1. amorphous indium gallium zinc oxide with an atomic ratio of In:Ga:Zn = 2:1:2, Zn atom (neighbours O at 1.92, 1.96, 1.98 and 2.04 Å; nearest metal Ga at 3.25 Å; 3.1 Å from the defect) at interstitial H (charge +1; as a hydroxyl; nearest metals Zn at 2.4 Å, In at 2.7 Å, In at 2.7 Å, In at 2.8 Å and Zn at 2.9 Å): r2SCAN ΔSCF (remark: not checked against measurements; a learned potential made the glass; without the cell's charged background, about 0.2 eV higher per unit of positive charge) core-level Zn 2p binding-energy shift (relative to its element's mean in the defect-free film) -0.70 eV
2. cuprite cuprous oxide, zinc–sodium defect pair (Zn_{Cu}–Na_{Cu}), charge -1, atom: Zn with 2 O at 2.05 Å and 4 Cu at 2.44 to 2.62 Å, part of the defect: r2SCAN ΔSCF (remark: such values missed their lab check, which had only other elements; less sure, as charge may have moved towards the hole) core-level Zn 2p binding-energy shift (relative to Zn on Cu's site at charge +1) -2.22 eV, final-state (screening) part of the Zn 2p shift (relative to Zn on Cu's site at charge +1) -0.17 eV
3. low-density non-crystalline InGaZnO4 (mass density 5.53 g/cm³), Zn atom (neighbours O at 1.91, 1.96, 1.98 and 2.18 Å; nearest metal Ga at 2.78 Å; 3.26 Å from the defect) at an O vacancy (charge +2; the missing O was bonded to 1 In, 1 Ga and 2 Zn; nearest metals Zn at 1.5 Å, Ga at 2.3 Å, In at 2.4 Å, Ga at 3.2 Å and Zn at 3.3 Å): HSE06 ΔSCF on r2SCAN geometries (remark: not checked against measurements; a learned potential made the glass; without the cell's charged background, about 0.2 eV higher per unit of positive charge) core-level Zn 2p binding-energy shift (relative to its element's mean in the defect-free film) -0.22 eV
4. amorphous indium gallium zinc oxide with an atomic ratio of In:Ga:Zn = 1:3:6, Zn atom (with a share of the trapped electrons; neighbours O at 1.93, 2.04 and 2.06 Å; nearest metal Ga at 2.53 Å; 1.64 Å from the defect) at an O vacancy (charge 0; the missing O was bonded to 1 Ga and 3 Zn; nearest metals Ga at 1.6 Å, Zn at 1.6 Å, Zn at 2.1 Å, Zn at 2.4 Å and Ga at 3.4 Å): LAK ΔSCF on r2SCAN geometries (remark: not checked against measurements; a learned potential made the glass) core-level Zn 2p binding-energy shift (relative to its element's mean in the defect-free film) 0.01 eV
5. amorphous GaZnO_x (Ga/Zn = 2/1), Zn atom (neighbours O at 2.01, 2.07 and 2.21 Å; H at 1.63 and 1.79 Å; nearest metal Ga at 2.95 Å; 1.63 Å from the defect) at an O vacancy holding two H (charge 0; as two H on metals; the missing O was bonded to 2 Ga and 2 Zn; nearest metals Zn at 1.7 Å, Ga at 2.0 Å, Ga at 2.2 Å, Zn at 2.4 Å and Zn at 3.5 Å): LAK ΔSCF on r2SCAN geometries (remark: not checked against measurements; a learned potential made the glass) core-level Zn 2p binding-energy shift (relative to its element's mean in the defect-free film) 0.21 eV
6. amorphous indium gallium zinc oxide with an atomic ratio of In:Ga:Zn = 2:1:1, Zn atom (neighbours O at 1.86, 1.94, 2.05 and 2.12 Å; nearest metal Zn at 2.71 Å; 2.72 Å from the defect) at an O vacancy (charge +2; the missing O was bonded to 2 In, 1 Ga and 1 Zn; nearest metals In at 2.1 Å, Ga at 2.4 Å, In at 2.7 Å, Zn at 2.7 Å and In at 3.5 Å): HSE06 ΔSCF on r2SCAN geometries (remark: not checked against measurements; a learned potential made the glass; without the cell's charged background, about 0.2 eV higher per unit of positive charge) core-level Zn 2p binding-energy shift (relative to its element's mean in the defect-free film) -0.13 eV
7. amorphous indium gallium zinc oxide with an atomic ratio of In:Ga:Zn = 3:2:1, Zn atom (neighbours O at 1.90, 2.05 and 2.08 Å; H at 1.66 Å; nearest metal Zn at 2.81 Å; 1.66 Å from the defect) at an O vacancy holding one H (charge -1; as H on metal; the missing O was bonded to 1 In, 1 Ga and 1 Zn; nearest metals In at 1.9 Å, Ga at 2.0 Å, Zn at 2.4 Å, In at 2.5 Å and Ga at 3.0 Å): LAK ΔSCF on r2SCAN geometries (remark: not checked against measurements; a learned potential made the glass; it may ionize in a larger cell; metals trap two of the electrons, and in HSE06 such forms are almost never as stable as charge +1; includes a lasting rearrangement of the glass; without the cell's charged background, about 0.2 eV higher per unit of positive charge) core-level Zn 2p binding-energy shift (relative to its element's mean in the defect-free film) 0.43 eV
8. amorphous InZnO_x (In/Zn = 1/3), Zn atom (neighbours O at 2.02, 2.04, 2.10, 2.11 and 2.13 Å; nearest metal Zn at 2.82 Å), melt-quench model no. 5, without defects: HSE06 ΔSCF on r2SCAN geometries (remark: not checked against measurements; a learned potential made the glass) core-level Zn 2p binding-energy shift (relative to its element's mean in the defect-free film) 0.00 eV
9. amorphous InZnO_x (In/Zn = 1/2), Zn atom (neighbours O at 1.97, 1.98 and 1.99 Å; H at 1.63 Å; nearest metal Zn at 2.85 Å; 1.63 Å from the defect) at an O vacancy holding one H (charge -1; as H on metal; the missing O was bonded to 5 Zn; nearest metals Zn at 1.8 Å, Zn at 1.9 Å, Zn at 2.1 Å, Zn at 2.2 Å and Zn at 2.3 Å): HSE06 ΔSCF on r2SCAN geometries (remark: not checked against measurements; a learned potential made the glass; it may ionize in a larger cell; metals trap two of the electrons, and in HSE06 such forms are almost never as stable as charge +1; without the cell's charged background, about 0.2 eV higher per unit of positive charge) core-level Zn 2p binding-energy shift (relative to its element's mean in the defect-free film) 0.04 eV
10. amorphous Al2O3 on amorphous InGaZn4O7, Zn atom (bonded to 3 O at 1.97 to 2.08 Å and 1 Zn at 2.51 Å; 1.7 Å from the defect's centre; 2.2 Å into the amorphous InGaZn4O7 from the interface) at an O vacancy (charge 0; 1.4 Å into the amorphous InGaZn4O7 from the interface) in a stack: HSE06 ΔSCF (remark: atoms' shifts narrowly missed their lab check; one small model of the interface) core-level Zn 2p binding-energy shift (relative to the same atom without the defect) -0.07 eV
11. a-Al2O3/a-InGa3Zn2O8 stack, Zn atom (bonded to 4 O at 1.88 to 2.22 Å; 2.3 Å from the defect's centre; 1.5 Å into the amorphous InGa3Zn2O8 from the interface) at interstitial H (charge +1; 0.9 Å into the amorphous InGa3Zn2O8 from the interface) in a stack: PBEsol ΔSCF on HSE06 geometries (remark: atoms' shifts narrowly missed their lab check; one small model of the interface) core-level Zn 2p binding-energy shift (relative to the mean line inside the amorphous InGa3Zn2O8 without the defect) 0.95 eV, initial-state part of the Zn 2p shift (relative to the mean line inside the amorphous InGa3Zn2O8 without the defect) 0.82 eV, final-state (screening) part of the Zn 2p shift (relative to the mean line inside the amorphous InGa3Zn2O8 without the defect) 0.13 eV
12. amorphous InZnO_x (In/Zn = 1/5), Zn atom (neighbours O at 1.96, 1.96, 2.02 and 2.04 Å; nearest metal Zn at 3.10 Å; 2.66 Å from the defect) at interstitial H (charge +1; as a hydroxyl; nearest metals Zn at 2.4 Å, Zn at 2.4 Å, Zn at 2.5 Å, Zn at 2.6 Å and Zn at 2.7 Å): r2SCAN ΔSCF (remark: not checked against measurements; a learned potential made the glass; includes a lasting rearrangement of the glass; without the cell's charged background, about 0.2 eV higher per unit of positive charge) core-level Zn 2p binding-energy shift (relative to its element's mean in the defect-free film) -0.37 eV
13. amorphous indium gallium zinc oxide with an atomic ratio of In:Ga:Zn = 10:1:1, Zn atom (neighbours O at 1.90, 1.94, 2.02, 2.19 and 2.23 Å; nearest metal In at 2.93 Å), melt-quench model no. 5, without defects: HSE06 ΔSCF on r2SCAN geometries (remark: not checked against measurements; a learned potential made the glass) core-level Zn 2p binding-energy shift (relative to its element's mean in the defect-free film) -0.38 eV
14. amorphous Ga-Zn oxide (Ga:Zn = 1:2), metal atom (of those within 4 Å) whose 1s level changes most at an O vacancy (charge +2): HSE06 ΔSCF on r2SCAN geometries (remark: not checked against measurements; a learned potential made the glass; without the cell's charged background, about 0.2 eV higher per unit of positive charge; most sites include a lasting rearrangement of the glass) core-level Zn 2p binding-energy shift (relative to its element's mean in the defect-free film, mean over 25 sites where that is Zn) 0.54 eV, core-level Zn 2p binding-energy shift (relative to its element's mean in the defect-free film, lowest of 25 sites where that is Zn) -1.05 eV, core-level Zn 2p binding-energy shift (relative to its element's mean in the defect-free film, highest of 25 sites where that is Zn) 1.13 eV, core-level Zn 2p binding-energy shift (relative to its element's mean in the defect-free film, mean over the 14 sites where it's bonded to 3 O) 0.77 eV, core-level Zn 2p binding-energy shift (relative to its element's mean in the defect-free film, mean over the 11 sites where it's bonded to 4 O) 0.25 eV
15. amorphous indium gallium zinc oxide with an atomic ratio of In:Ga:Zn = 3:1:1, Zn atom (neighbours O at 1.89, 1.94, 1.96 and 2.06 Å; nearest metal In at 2.97 Å; 2.29 Å from the defect) at interstitial H (charge +1; as a hydroxyl; nearest metals Zn at 2.3 Å, Zn at 2.5 Å, In at 2.6 Å, In at 2.8 Å and In at 2.8 Å): LAK ΔSCF on r2SCAN geometries (remark: not checked against measurements; a learned potential made the glass; includes a lasting rearrangement of the glass; without the cell's charged background, about 0.2 eV higher per unit of positive charge) core-level Zn 2p binding-energy shift (relative to its element's mean in the defect-free film) 0.22 eV